Calculated properties

palladium impurity at the (11-21)[1-100] symmetric tilt boundary in hexagonal close-packed ruthenium, 1 solute atom per 0.84 nm² by r2SCAN (remark: only its sign was checked against measurements; the host has moments that may be an artifact) -> change in Griffith work of interfacial separation per solute atom (Rice-Wang, negative if embrittling), solute at the energetically preferred site on either fracture surface -1.12 eV, ΔW$_{sep}$ (solute at its lowest-energy fracture-surface site) -0.21 J/m^2